First-principles data

Within LDA, a free-standing 2D crystal of iron(II) selenide [P4/nmm] (2-layer slab) (remark: doubtful) is found to have a D(E) averaged from about 0.2 eV below to about 0.2 eV above E_F of 0.734 states/eV per atom.
BiSbSeTe2 [P21/m] was studied in PBE+D3(BJ), where its average volume per atom equals 30.6 Å^3/atom.